compound & case & method & remark & result \\
\hline
clean α-Al$_{2}$O$_{3}$(0001) surface & surface Al atom (bonded to 3 O, and to Cl of the adsorbate; 0.3 Å above the adsorbate-free surface's top heavy atom) beside intact adsorbed SiH3Cl, coverage 0.73 × 10¹⁴ cm⁻² & r²SCAN ΔSCF on r²SCAN+rVV10 geometries & its lab check passed, but had no case like this; partly dissociated, with a bond stretched by over 18%; at best metastable, as a reacted form is lower; a bond of the surface opens & ΔBE(Al 2p3/2) vs. the substrate peak -0.29 eV; initial-state component of the Al 2p3/2 binding energy shift with respect to the substrate line -0.59 eV; Al 2p3/2 core-level shift from the substrate line (final-state part only) 0.30 eV \\
AlN(10$\bar{1}$0) with one OH adsorbed at each top-layer Al site and one H at each top-layer N site & surface Al atom (bonded to 3 N and O, and to F of the adsorbate; 1.6 Å below the adsorbate-free surface's top heavy atom) beside intact adsorbed WF6, coverage 1.08 × 10¹⁴ cm⁻² & PBEsol ΔSCF on r²SCAN+rVV10 geometries & its lab check passed, but had no case like this; the surface is metastable, as it has a lower form; partly dissociated, with a bond stretched by over 18%; at best metastable, as a reacted form is lower; a bond of the surface opens & ΔBE(Al 2p3/2) vs. the substrate peak 0.83 eV \\